[rMGGAC] Heusler Co2MnGa (space group No. 225), (001) in-plane biaxial strain of +3.6%: density of states within about 0.2 eV of the Fermi energy = 0.907 states/eV per atom, mean Fermi velocity ⟨v_F⟩ = 2.477 10⁵ m/s, spin polarisation near the Fermi level = -31.87 %, maximum site-projected spin moment = 3.260 μB [lab value: unstrained Co2MnGa (L21, Fm-3m): ordered moment 3 μB (for Mn)]
[DFT (PBEsol)] MnTaMoIr (space group No. 216): density of states within about 0.2 eV of the Fermi energy = 0.851 states/eV per atom, mean Fermi velocity ⟨v_F⟩ = 2.751 10⁵ m/s, spin polarisation near the Fermi level = 64.57 %, shear modulus (VRH average) = 109.5 GPa, Young's modulus (Voigt–Reuss–Hill average) = 286.5 GPa, elastic modulus C11 = 366.5 GPa
[SevenNet-0+D3(BJ) (machine-learned potential)] yttrium selenide fluoride (space group No. 12) (remark: without LO-TO splitting): ω_max(Γ) = 305 cm-1
[HSE06 hybrid DFT] La2Co2Pb (space group No. 166), in the unit cell of La2Co2Ge: computed E_gap = 0.00 eV
[sX-LDA] SbInF6 (space group R-3), -2.25% biaxial strain in the (0001) plane: computed E_gap = 4.33 eV
[r2SCAN meta-GGA] Mo4IrRhCu2 (space group P4/mmm): mass per unit volume = 11.84 g/cm^3, average distance from each atom to its closest neighbor = 2.628 Å, unit cell dimension a = 3.716 Å, cell parameter along the c axis = 8.185 Å, mean distance d_avg of the 12 nearest atoms from the Cu site = 2.718 Å
[HSE12s] CsCl-type CoFe: density of states within about 0.2 eV of the Fermi energy = 0.118 states/eV per atom, spin polarisation near the Fermi level = 98.06 %, maximum site-projected spin moment = 3.451 μB [lab value: ordered moment 3 μB (B2, for Fe, ordered alloy, approximate value, polarised neutron diffraction)]
[AM05] CaIn2Sb (space group No. 123), in the unit cell of CaIn2Bi: density of states within about 0.2 eV of the Fermi energy = 0.436 states/eV per atom
[DFT-LDA] TiSn3S7Te (space group No. 156), uniaxial strain ε = +1.2% along [11-20] (remark: doubtful: the average over energy may be far from the value at the Fermi level itself, and can even change the other way): density of states within about 0.4 eV of the Fermi energy = 0.304 states/eV per atom
[DFT (PBEsol)] Au2SnSb (space group No. 123), uniaxial strain ε = +1.6% along [110]: average volume per atom = 22.8 Å³ per atom
[DFT (PBEsol)] SrZnIn3 (space group No. 107): formation energy per atom = -0.34 eV atom⁻¹
[PET-MAD-S 1.6 (machine-learned potential)] SrPbMgH6 (space group No. 156), in the unit cell of BaSrMgH6: bulk modulus = 24 GPa
[HSE06 hybrid DFT] Co2Ag2Rh3 (space group No. 8) (remark: doubtful: the cell isn't fully relaxed): average volume per atom = 14.7 Å³ per atom
[HSE06 hybrid DFT] CuGaBr4 (space group No. 82): unit cell dimension a = 6.131 Å, cell parameter along the c axis = 10.55 Å, mass per unit volume = 3.793 g/cm^3, average distance from each atom to its closest neighbor = 2.375 Å
[HSE06 hybrid DFT] mawsonite Cu6Fe2SnS8, (001) in-plane biaxial strain of -1.5% (remark: not the ground state): maximum site-projected spin moment = 3.563 μB
[MACE-MPA-0 (machine-learned potential)] TiCoCu (space group Cmcm): minimum optical phonon frequency ω_min at the Γ point (imaginary modes negative) = 60.75 cm-1